DFT results

crystal  symmetry  case  functional  result
Fe3Pt2Ni3  P4mm  -3% uniaxial strain along [110]  MACE-MPA-0 (machine-learned potential)  E(ε) − E(0) 10.06 meV/atom; tension-positive uniaxial stress -8.934 GPa
In3AlPAs3  R3m  +1.5% biaxial strain in the (0001) plane, other dimensions held  LDA  E(ε) − E(0) 5.417 meV/atom; average in-plane stress (tensile positive) 2.231 GPa
InGaSSe  P3m1  +3% biaxial strain in the (0001) plane  PET-OMat-S+D3(BJ) (machine-learned potential)  E(ε) − E(0) 13.01 meV/atom; average in-plane stress (tensile positive) 2.611 GPa
MgZnO2  P3m1  +1.5% biaxial strain in the (0001) plane, other dimensions held  optB88-vdW  E(ε) − E(0) 5.147 meV/atom; average in-plane stress (tensile positive) 4.161 GPa
Y2Sc3N5  R-3m  -1.5% biaxial strain in the (10-10) plane  PBEsol  E(ε) − E(0) 7.944 meV/atom; average in-plane stress (tensile positive) -6.810 GPa
Sn5Ge4Si  Cm  +2% uniaxial strain along [010]  GFN1-xTB (tight binding)  E(ε) − E(0) 2.023 meV/atom; tension-positive uniaxial stress 1.081 GPa
Zn3S2Se  P3m1  +3.6% biaxial strain in the (0001) plane  Stillinger-Weber (force field)  E(ε) − E(0) 22.03 meV/atom; average in-plane stress (tensile positive) 4.721 GPa
Cd2Hg2S3Se  P3m1  +2% biaxial strain in the (10-10) plane  r2SCAN  E(ε) − E(0) 4.855 meV/atom; average in-plane stress (tensile positive) 1.469 GPa
BaCaTi2O6  P4/mmm  +4.5% biaxial strain in the (001) plane  PET-MAD-S 1.6 (machine-learned potential)  E(ε) − E(0) 49.28 meV/atom; average in-plane stress (tensile positive) 13.32 GPa
Cd2SeTe  P-4m2  +1% biaxial strain in the (001) plane  optB88-vdW  E(ε) − E(0) 0.706 meV/atom; average in-plane stress (tensile positive) 0.337 GPa
PdAuSn8  C222  +1.5% biaxial strain in the (001) plane, other dimensions held  PBE  E(ε) − E(0) 3.637 meV/atom; average in-plane stress (tensile positive) 1.687 GPa
Sn2PbSi  Pmm2  +1.5% biaxial strain in the (001) plane, other dimensions held  LAK  E(ε) − E(0) 4.204 meV/atom; average in-plane stress (tensile positive) 1.251 GPa
Sr2NbTiO6  P4/mmm  -1.5% biaxial strain in the (001) plane, other dimensions held  SevenNet-l3i5 (machine-learned potential)  E(ε) − E(0) 7.742 meV/atom; average in-plane stress (tensile positive) -6.633 GPa
YBi2O4Cl  P4/mmm  +1.5% uniaxial strain along [001]  PBE  E(ε) − E(0) 0.644 meV/atom; tension-positive uniaxial stress 1.041 GPa
ZrTiO4  Pmn21  -1% biaxial strain in the (001) plane  rigid-ion Morse (force field)  E(ε) − E(0) 1.509 meV/atom; average in-plane stress (tensile positive) -1.276 GPa
Na6Cl5Br  Cmmm  -1.5% biaxial strain in the (010) plane  SevenNet-l3i5 (machine-learned potential)  E(ε) − E(0) 1.738 meV/atom; average in-plane stress (tensile positive) -0.813 GPa
Fe2CoPd  P4/mmm  -1.5% biaxial strain in the (001) plane  EAM (force field)  E(ε) − E(0) 0.699 meV/atom; average in-plane stress (tensile positive) -0.695 GPa
Ga6AlP2As5  R3m  +1% uniaxial strain along [0001]  SevenNet-0 (machine-learned potential)  E(ε) − E(0) 0.629 meV/atom; tension-positive uniaxial stress 0.892 GPa
SnSiO4  Cmmm  +1.5% biaxial strain in the (010) plane  MACE-MPA-0 (machine-learned potential)  E(ε) − E(0) 9.429 meV/atom; average in-plane stress (tensile positive) 9.519 GPa
BN  P63/mmc  +2% biaxial strain in the (0001) plane  r2SCAN+rVV10  E(ε) − E(0) 23.83 meV/atom; average in-plane stress (tensile positive) 20.39 GPa
WMoAl10  P312  +2% biaxial strain in the (0001) plane, other dimensions held  EAM (force field)  E(ε) − E(0) 5.906 meV/atom; average in-plane stress (tensile positive) 2.486 GPa
Ge3Si  P-4m2  +1.5% uniaxial strain along [100]  GFN1-xTB (tight binding)  E(ε) − E(0) 1.578 meV/atom; tension-positive uniaxial stress 1.392 GPa
InGaSb2  P3m1  -2.4% biaxial strain in the (10-10) plane  MACE-MPA-0 (machine-learned potential)  E(ε) − E(0) 9.834 meV/atom; average in-plane stress (tensile positive) -2.022 GPa
InGa5Sc2N8  P-42m  -1% uniaxial strain along [001]  PBEsol  E(ε) − E(0) 0.455 meV/atom; tension-positive uniaxial stress -1.143 GPa